Compound  System  Functional  Remark  Result
Sc-substituted polar orthorhombic ZrO₂ with Sc on 6.25% of cation sites and 1.56% of the O sites vacant to compensate it  zero stress, single Zr₃₀Sc₂O₆₃ SQS, single domain, axis 1 ∥ long axis, axis 3 ∥ P (fluorite reference)  PBEsol  not checked against measurements  33 component of the piezoelectric strain tensor d -2.1 pm/V; 31 component of the piezoelectric strain tensor d -1.7 pm/V; 32 component of the piezoelectric strain tensor d -3.1 pm/V; 15 component of the piezoelectric strain tensor d -2.7 pm/V; 24 component of the piezoelectric strain tensor d 10.0 pm/V; d33,f (clamped film, along c) -3.69 pm/V
vacancy-compensated Be-doped wurtzite AlN (Be on 12.5% of cation sites, vacancies on 4.17% of N sites)  no applied stress, one SQS realization with cell contents Al₄₂Be₆N₄₆, uniformly poled (one domain)  r2SCAN  the same calculation in r2SCAN+rVV10 missed its lab check  33 component of the piezoelectric strain tensor d 5.3 pm/V; 31 component of the piezoelectric strain tensor d -2.2 pm/V; 15 component of the piezoelectric strain tensor d -2.3 pm/V; d33,f (clamped film, along c) 4.03 pm/V
charge-compensated Gd/Ce co-doped polar orthorhombic HfO₂ (Pca2_1) with Gd on 6.25% and Ce on 3.12% of cation sites and vacancies on 1.56% of O sites  zero stress, single Hf₂₉Gd₂CeO₆₃ SQS, single domain, axis 1 ∥ long axis, axis 3 ∥ P (fluorite reference)  r2SCAN+rVV10  not checked against measurements  33 component of the piezoelectric strain tensor d -2.2 pm/V; 31 component of the piezoelectric strain tensor d -1.8 pm/V; 32 component of the piezoelectric strain tensor d -2.3 pm/V; 15 component of the piezoelectric strain tensor d -1.8 pm/V; 24 component of the piezoelectric strain tensor d 6.9 pm/V; d33,f (clamped film, along c) -3.58 pm/V
Pb-substituted polar orthorhombic HfO₂ with Pb on 9.38% of cation sites and 4.69% of the O sites vacant to compensate it  zero stress, single Hf₂₉Pb₃O₆₁ SQS, single domain, axis 1 ∥ long axis, axis 3 ∥ P (fluorite reference)  PBEsol  not checked against measurements  33 component of the piezoelectric strain tensor d -2.3 pm/V; 31 component of the piezoelectric strain tensor d -4.5 pm/V; 32 component of the piezoelectric strain tensor d -4.9 pm/V; 15 component of the piezoelectric strain tensor d -4.8 pm/V; 24 component of the piezoelectric strain tensor d 6.9 pm/V; d33,f (clamped film, along c) -4.95 pm/V
cation-codoped polar orthorhombic ZrO₂ containing Y (12.5% of cation sites) and Nb (12.5% of cation sites)  zero stress, single Zr₂₄Y₄Nb₄O₆₄ SQS, single domain, axis 1 ∥ long axis, axis 3 ∥ P (fluorite reference)  LDA  not checked against measurements  33 component of the piezoelectric strain tensor d -4.2 pm/V; 31 component of the piezoelectric strain tensor d -1.5 pm/V; 32 component of the piezoelectric strain tensor d -2.7 pm/V; 15 component of the piezoelectric strain tensor d -2.4 pm/V; 24 component of the piezoelectric strain tensor d 10.6 pm/V; d33,f (clamped film, along c) -5.75 pm/V
Al₀.₆₇Sc₀.₃₃N (wurtzite), Y content 8.33% of cation sites  no applied stress, one SQS realization with cell contents Al₂₈Sc₁₆Y₄N₄₈, uniformly poled (one domain)  HSE06  the same calculation in r2SCAN+rVV10 missed its lab check  33 component of the piezoelectric strain tensor d 27.5 pm/V; 31 component of the piezoelectric strain tensor d -10.2 pm/V; 15 component of the piezoelectric strain tensor d -2.7 pm/V; d33,f (clamped film, along c) 13.58 pm/V
polar orthorhombic (Pca21) ZrO2 with Ge on 12.5% of the cation sites, with the dopants clustered on neighbouring sites  stress-free, Zr28Ge4O64 cell, single domain, axis 1 the long one and 3 along the polarization as counted from fluorite  r2SCAN  not checked against measurements; uncertain, as one strain is very soft  33 component of the piezoelectric strain tensor d -3.2 pm/V; 31 component of the piezoelectric strain tensor d -6.0 pm/V; 32 component of the piezoelectric strain tensor d -1.7 pm/V; 15 component of the piezoelectric strain tensor d -11.2 pm/V; 24 component of the piezoelectric strain tensor d 8.1 pm/V
Al₀.₇₅Sc₀.₂₅N (wurtzite), Ga content 25% of cation sites  no applied stress, one SQS realization with cell contents Al₂₄Sc₁₂Ga₁₂N₄₈, uniformly poled (one domain)  r2SCAN  the same calculation in r2SCAN+rVV10 missed its lab check  33 component of the piezoelectric strain tensor d 10.9 pm/V; 31 component of the piezoelectric strain tensor d -4.2 pm/V; 15 component of the piezoelectric strain tensor d -2.8 pm/V; d33,f (clamped film, along c) 6.95 pm/V
wurtzite AlN alloyed with Ga and Lu at 12.5% and 12.5% of the cation sites, respectively  no applied stress, one SQS realization with cell contents Al₃₆Ga₆Lu₆N₄₈, uniformly poled (one domain)  r2SCAN+rVV10  this method missed its lab check  33 component of the piezoelectric strain tensor d 7.5 pm/V; 31 component of the piezoelectric strain tensor d -3.1 pm/V; 15 component of the piezoelectric strain tensor d -3.2 pm/V; d33,f (clamped film, along c) 5.13 pm/V
wurtzite AlN alloyed with Zn and Ge at 4.17% and 4.17% of the cation sites, respectively  no applied stress, one SQS realization with cell contents Al₄₄Zn₂Ge₂N₄₈, uniformly poled (one domain)  PBEsol  the same calculation in r2SCAN+rVV10 missed its lab check  33 component of the piezoelectric strain tensor d 5.7 pm/V; 31 component of the piezoelectric strain tensor d -2.4 pm/V; 15 component of the piezoelectric strain tensor d -3.2 pm/V; d33,f (clamped film, along c) 4.24 pm/V
ZrO₂ (polar orthorhombic, Pca2_1) with Al on 6.25% of cation sites and O-site vacancies of which 1.56% of O sites are compensating and 1.56% uncompensated  zero stress, single Zr₃₀Al₂O₆₂ SQS, single domain, axis 1 ∥ long axis, axis 3 ∥ P (fluorite reference)  r2SCAN+rVV10  not checked against measurements; uncertain, as one strain is very soft  33 component of the piezoelectric strain tensor d -3.9 pm/V; 31 component of the piezoelectric strain tensor d -6.3 pm/V; 32 component of the piezoelectric strain tensor d -2.1 pm/V; 15 component of the piezoelectric strain tensor d -10.8 pm/V; 24 component of the piezoelectric strain tensor d 11.5 pm/V
wz-GaN with Zr and compensating vacancies on 6.25% and 2.08% of the cation lattice sites, respectively  no applied stress, one SQS realization with cell contents Ga₄₄Zr₃N₄₈, uniformly poled (one domain)  HSE06  the same calculation in r2SCAN+rVV10 missed its lab check  33 component of the piezoelectric strain tensor d 3.5 pm/V; 31 component of the piezoelectric strain tensor d -1.6 pm/V; 15 component of the piezoelectric strain tensor d -3.3 pm/V; d33,f (clamped film, along c) 2.60 pm/V
charge-compensated Al/Sc co-doped polar orthorhombic Hf₀.₅Zr₀.₅O₂ (Pca2_1) with Al on 3.12% and Sc on 3.12% of cation sites and vacancies on 1.56% of O sites  zero stress, single Hf₁₅Zr₁₅AlScO₆₃ SQS, single domain, axis 1 ∥ long axis, axis 3 ∥ P (fluorite reference)  r2SCAN+rVV10  not checked against measurements  33 component of the piezoelectric strain tensor d -2.1 pm/V; 31 component of the piezoelectric strain tensor d -3.3 pm/V; 32 component of the piezoelectric strain tensor d -2.3 pm/V; 15 component of the piezoelectric strain tensor d -2.7 pm/V; 24 component of the piezoelectric strain tensor d 8.5 pm/V; d33,f (clamped film, along c) -3.74 pm/V
wurtzite ZnO alloyed with Li and Al at 8.33% and 8.33% of the cation sites, respectively  no applied stress, one SQS realization with cell contents Zn₄₀Li₄Al₄O₄₈, uniformly poled (one domain)  PBEsol  the same calculation in r2SCAN+rVV10 missed its lab check  33 component of the piezoelectric strain tensor d 12.3 pm/V; 31 component of the piezoelectric strain tensor d -6.0 pm/V; 15 component of the piezoelectric strain tensor d -12.6 pm/V; d33,f (clamped film, along c) 6.25 pm/V
wz-AlN with Y on 16.7% of all cation sites, added plane by plane to adjacent (0001) layers  single-domain configuration, supercell of Al₄₀Y₈N₄₈, σij = 0 for all components  PBEsol  the same calculation in r2SCAN+rVV10 missed its lab check  33 component of the piezoelectric strain tensor d 7.4 pm/V; 31 component of the piezoelectric strain tensor d -3.1 pm/V; 15 component of the piezoelectric strain tensor d -11.6 pm/V; d33,f (clamped film, along c) 4.95 pm/V
GaN (wurtzite), La content 8.33% of cation sites  no applied stress, one SQS realization with cell contents Ga₄₄La₄N₄₈, uniformly poled (one domain)  r2SCAN+rVV10  this method missed its lab check  33 component of the piezoelectric strain tensor d 4.0 pm/V; 31 component of the piezoelectric strain tensor d -2.1 pm/V; 15 component of the piezoelectric strain tensor d -4.8 pm/V; d33,f (clamped film, along c) 2.73 pm/V